First-principles data

Calculations on K2UOSe3 in Immm with r2SCAN + spin-orbit coupling yield a spin splitting of the valence band of 0.00 meV, a valence-band linear Rashba/Dresselhaus spin-splitting coefficient of 0.00 eV Å, a spin splitting of the conduction band of 0.00 meV and a k-linear conduction-band spin-splitting coefficient of 0.00 eV Å.